Computed values

La6Ag5Zn (Immm); r²SCAN; electron occupation of the 3d subshell per zinc atom: 9.9; Zn 3d-band center vs. EF (occupied states): -7.15 eV
SrPtZn6 (P4/mmm, #123); r²SCAN; electron occupation of the 5d subshell per platinum atom: 9.5; Pt 5d-band center vs. EF (occupied states): -3.34 eV; electron occupation of the 3d subshell per zinc atom: 10; Zn 3d-band center vs. EF (occupied states): -7.38 eV
FrNb(AsO4)2 (C2/m); r²SCAN; electron occupation of the 4d subshell per niobium atom: 2.5; centroid of the occupied Nb 4d PDOS (E_VBM = 0): -4.09 eV; electron occupation of the 4s subshell per arsenic atom: 0.5; centroid of the occupied As 4s PDOS (E_VBM = 0): -8.40 eV; electron occupation of the 4p subshell per arsenic atom: 1.2; centroid of the occupied As 4p PDOS (E_VBM = 0): -4.46 eV
BaSr4Zn2 (Cmmm, #65); r²SCAN; electron occupation of the 5p subshell per barium atom: 6.0; Ba 5p-band center vs. EF (occupied states): -14.56 eV; electron occupation of the 3d subshell per zinc atom: 10; Zn 3d-band center vs. EF (occupied states): -7.04 eV
ZnTi5N6 (C2/m, #12); r²SCAN; electron occupation of the 3d subshell per zinc atom: 10; Zn 3d-band center vs. EF (occupied states): -7.71 eV; electron occupation of the 3d subshell per titanium atom: 2.4; Ti 3d-band center vs. EF (occupied states): -4.04 eV; electron occupation of the 2p subshell per nitrogen atom: 4.3; N 2p-band center vs. EF (occupied states): -5.10 eV
Hf3CoNi2Al3 (P-62m, #189); r²SCAN; electron occupation of the 3p subshell per aluminum atom: 2.4; Al 3p-band center vs. EF (occupied states): -3.14 eV
ScZrGe (P4/nmm, #129); r²SCAN; electron occupation of the 3d subshell per scandium atom: 1.7; Sc 3d-band center vs. EF (occupied states): -1.72 eV; electron occupation of the 4d subshell per zirconium atom: 3.2; Zr 4d-band center vs. EF (occupied states): -1.59 eV; electron occupation of the 4s subshell per germanium atom: 1.4; Ge 4s-band center vs. EF (occupied states): -8.62 eV
KTlAl2I8 (R-3, #148); r2SCAN+rVV10; electron occupation of the 5p subshell per iodine atom: 5.3; centroid of the occupied I 5p PDOS (E_VBM = 0): -1.35 eV
Hf2CoSn2 (C2/m, #12); r²SCAN; electron occupation of the 5p subshell per tin atom: 3.0; Sn 5p-band center vs. EF (occupied states): -3.39 eV
TlPb2BrCl4 (C2/m, #12); r2SCAN+rVV10; electron occupation of the 4p subshell per bromine atom: 5.5; centroid of the occupied Br 4p PDOS (E_VBM = 0): -1.11 eV; electron occupation of the 3p subshell per chlorine atom: 5.4; centroid of the occupied Cl 3p PDOS (E_VBM = 0): -2.13 eV
TiNbO4 (C2/m, #12); r2SCAN+U; electron occupation of the 3d subshell per titanium atom: 2.1; centroid of the occupied Ti 3d PDOS (E_VBM = 0): -3.72 eV; electron occupation of the 4d subshell per niobium atom: 2.5; centroid of the occupied Nb 4d PDOS (E_VBM = 0): -6.39 eV; electron occupation of the 2p subshell per oxygen atom: 4.9; centroid of the occupied O 2p PDOS (E_VBM = 0): -5.20 eV
KTb(SeO4)2 (P-3, #147); r²SCAN; electron occupation of the 2p subshell per oxygen atom: 4.9; centroid of the occupied O 2p PDOS (E_VBM = 0): -1.93 eV